## substrate-free Hf0.5Zr0.5O2 film 8 cation layers thick, cut parallel to the (011) plane of the monoclinic P21/c crystal, 1 additional O incorporated as peroxide at each surface, cell area 38 Å², Hf and Zr on alternating atomic planes
r²SCAN+rVV10 results
remark: not checked against measurements
mean bond length in cation layer 7 (counted from the face with the higher vacuum level): 2.129 Å
mean bond length in cation layer 8 (counted from the face with the higher vacuum level): 2.083 Å